Calculations on WIr [Pm-3m] (on the lattice of WAg) with LDA+SOC yield a density of states within about 0.2 eV of the Fermi level of 1.734 states/eV per atom and a mean Fermi velocity of 3.748 10⁵ m/s. With GGA-PBEsol, we obtain for Ba2CaTeO6 [Fm-3m] (at 3 GPa) a mean electron mass of 0.47 m_e. With GGA-PBE, we obtain for D022 titanium trialuminide (-2.4% uniaxial strain along [110]) a lattice constant a of 3.800 Å, a lattice constant c of 8.656 Å, a density of 3.423 g/cm³, a mean distance to the nearest neighbour of 2.654 Å, a shortest distance from Al to its first shell of neighbours of 2.654 Å and a longest distance from Al to its first shell of neighbours of 2.880 Å. Experimentally, unstrained TiAl3 (I4/mmm) has a = 3.846, c = 8.607 Å and a density of 3.4 g/cm³. Calculations on NaHgP [P63mc] with GGA-PBEsol yield a density of 5.577 g/cm³, a mean distance to the nearest neighbour of 2.623 Å, a lattice constant a of 4.327 Å, a lattice constant c of 9.349 Å and a mean distance from the Hg site to its 3 nearest neighbours of 2.508 Å. With LDA, we obtain for CaMnS2 [R3m] (remark: not the ground state) a net moment of 1.2 μB/atom. With LDA, we obtain for K3TaO8 [I-42m] (+1.5% biaxial strain in the (001) plane) a mean electron mass of 1.43 m_e. With LDA (VWN), we obtain for Co6TiSiGe5 [P6mm] a density of states within about 0.4 eV of the Fermi level of 0.784 states/eV per atom and a largest spin moment on one atom of 0.000 μB. With WC, we obtain for Pd2Au [Cmcm] (at 8 GPa) a density of states within about 0.2 eV of the Fermi level of 1.197 states/eV per atom. Calculations on WMoSSe3 [Pmn21] (+1% biaxial strain in the (010) plane, other dimensions held) with PBE+D3(BJ) yield a mean distance to the nearest neighbour of 2.494 Å, a shortest distance from W to its first shell of neighbours of 2.531 Å and a longest distance from W to its first shell of neighbours of 2.536 Å. Calculations on Sb3B5As8 [Pm] with PET-MAD-S 1.6 (machine-learned potential) yield an energy of formation of 0.2 eV/atom. Calculations on W3Ni2Al4 [C222] (at 2.5 GPa) with GGA-PBEsol yield a volume of 14 Å³/atom. Calculations on CrFeP2 [P-3m1] with GGA-PBEsol yield a density of states within about 0.2 eV of the Fermi level of 0.694 states/eV per atom and a mean Fermi velocity of 2.261 10⁵ m/s.